Formula & Symmetry & Method & Energy of formation [eV/atom] & experiment \\
\hline
orthorhombic thionyl fluoride (SOF2) & P2_12_12_1, No. 19 & r2SCAN+D4 & -1.63 & - \\
cubic NaSr2Cd & Fm-3m, No. 225 & r²SCAN & -0.12 & - \\
orthorhombic SrBi2 & Cmcm, No. 63 & r²SCAN & -0.70 & - \\
orthorhombic TiNiAl & Cmcm, No. 63 & r²SCAN & -0.55 & - \\
MnVO4 & P2/c & r2SCAN+U & -2.16 & - \\
cubic lead(II) bromide (PbBr2) & Fm-3m, No. 225 & r2SCAN+rVV10 & -1.01 & PbBr2 (PbCl2 type, Pnma): formation enthalpy = -66.2 kcal/mol (298 K) \\
orthorhombic BaPbTc2O6 & Pmc2_1, No. 26 & r²SCAN & -1.95 & - \\
tetragonal PrThAsTe & P4/mmm, No. 123 & r2SCAN+rVV10 & -1.55 & - \\
trigonal SrY2H6 & P-3m1, No. 164 & r²SCAN & -0.71 & - \\
tetragonal CuPdO2 & I4_1/amd, No. 141 & r²SCAN & -0.68 & - \\
monoclinic indium antimonate (InSbO4) & P2_1/c, No. 14 & GGA-PBE & -1.45 & - \\
hexagonal CsLiPtSe3 & P6_3/mmc, No. 194 & vdW-DF-cx & -0.62 & - \\
half-Heusler LiInSn & F-43m, No. 216 & r²SCAN & -0.30 & - \\
rhombohedral Mg2(BH4)F3 & R-3, No. 148 & r2SCAN+rVV10 & -1.78 & - \\
rhombohedral CsAu2Te & R-3m, No. 166 & r2SCAN+rVV10 & -0.31 & - \\
monoclinic Pb3(CO3)2(OH)2 & C2, No. 5 & r2SCAN+rVV10 & -1.43 & - \\
K2AgBr3F & Amm2 & r2SCAN+rVV10 & -1.51 & - \\
cubic LiCaBi & F-43m, No. 216 & HSE & -0.81 & - \\
IrTeBr & P63mc & r2SCAN+D4 & -0.31 & - \\
cubic Fe2VGa & Fm-3m, No. 225 & r²SCAN & -0.16 & - \\
Rb2C6I & P-3m1 & r²SCAN & -0.38 & - \\
tetragonal U2Ru2Sn & P4/mbm, No. 127 & GGA-PBEsol & -0.21 & - \\
monoclinic sodium iron carbonophosphate (Na3Fe(CO3)(PO4)) & P2_1/m, No. 11 & r2SCAN+U & -2.16 & - \\
orthorhombic Mg2MnGa3 & Cmcm, No. 63 & r²SCAN & -0.20 & - \\